[DFT-r2SCAN] N3Nb32 (#10): enthalpy of formation = -0.24 eV per atom
[DFT-r2SCAN] Ga2Ni2Sc (#139): Sc 3d orbital occupancy per atom = 1.7, band center ε_3d − EF of occupied Sc states = -2.01 eV, Ni 3d orbital occupancy per atom = 8.9, band center ε_3d − EF of occupied Ni states = -2.10 eV, Ga 4s orbital occupancy per atom = 1.2, band center ε_4s − EF of occupied Ga states = -7.03 eV
[DFT-r2SCAN] CoPtSn4 (#166): Sn 5p orbital occupancy per atom = 2.6, band center ε_5p − EF of occupied Sn states = -3.92 eV
[DFT-r2SCAN] BClHo4O7 (#14): Vzz at the B nucleus = 2.80 ×10²¹ V/m², ηQ(B) = 0.06, unsigned quadrupole coupling constant (QCC) of B = 2.75 MHz, highest-frequency B NQR line = 1.38 MHz, Vzz at the Cl nucleus = 3.42 ×10²¹ V/m², ηQ(Cl) = 0.31
[DFT-r2SCAN] Ni3Y2Zn (#69): g(EF) = 0.75 per eV per atom
[DFT-r2SCAN] Ir2ZnSn (I4/mmm): Ir 5d orbital occupancy per atom = 8.3, band center ε_5d − EF of occupied Ir states = -2.78 eV, Zn 3d orbital occupancy per atom = 10, band center ε_3d − EF of occupied Zn states = -7.51 eV, Sn 5s orbital occupancy per atom = 1.3, band center ε_5s − EF of occupied Sn states = -9.18 eV
[r2SCAN shifted to the HSE06 gap] Cu2K3NaP2 (#6): theoretical E_onset − Eg = 0.33 eV, absorption threshold for vertical transitions at α = 10 μm⁻¹ = 2.26 eV, ideal solar cell efficiency η (thickness L = 0.5 μm, direct absorption) = 18.5 %
[DFT-r2SCAN] NpAmO5 (C2/c): μ0M = 0.43 T